HCOOH adsorbed on Rh(211) precovered with 1.7 hfac per nm², 1.78 nm² cell, hfac: hexafluoroacetylacetonate | optB88-vdW//rev-vdW-DF2 (remark: the same calculation in rev-vdW-DF2 missed its lab check on clean surfaces; the search may have missed a lower arrangement of the layer; the clean surface's cell may differ in width) | ΔΔE_ads vs. clean surface (positive = weaker binding) -0.21 eV
Al (space group Fm-3m), decohesion at a (111) layer of beryllium atoms substituting for aluminum, Be at the cleaved surface after relaxation, Be areal density 3.63 nm⁻², i.e. 1 per 4 in-plane primitive cells, uncharged cell, interlayer spacing 2.30 Å at the cut | r²SCAN | net Bader charge of beryllium 0.18 e | minimum Be-Al distance 2.589 angstrom | Be height above the topmost host atom -0.27 angstrom